Calculated properties

crystal; space group; case; functional; E(⁴T_2) of Cr³⁺ [eV]; energy of the ⁴T1(F) ligand-field band of trivalent chromium [eV]
monoclinic Al2Na3O12P3; #15; -; NEVPT2; 2.00; 3.01
trigonal AlMoO8Re; #156; -; NEVPT2; 1.94; 2.93
orthorhombic AlAsO4; #62; ion: Cr3+, site: Al; NEVPT2; 2.00; 3.16
Sc2TeO6; P321; -; NEVPT2; 1.93; 2.93
trigonal Ge3In2O18Te3; #150; -; NEVPT2; 1.40; 2.26
hexagonal GaO5Ra2Sc; #187; -; NEVPT2; 2.10; 3.12
johachidolite (AlB3CaO7); -; -; NEVPT2; 2.16; 3.42
trirutile Al2O6Te; -; -; NEVPT2; 2.28; 3.32
rhombohedral CuO2Sc; -; -; NEVPT2; 2.09; 3.10
hexagonal Al2Ba4Hf2O11; #194; -; NEVPT2; 1.80; 2.76
orthorhombic LaInO3; Pnma; -; NEVPT2; 1.98; 2.99